First-principles data

[r2SCAN] In5NP2As2 (R3m), (0001) in-plane biaxial strain of -2.4%, no out-of-plane cell relaxation: mean NN distance = 2.428 Å, minimum first-shell coordination distance d_min of As = 2.546 Å, longest center-to-vertex distance in the As coordination polyhedron = 2.596 Å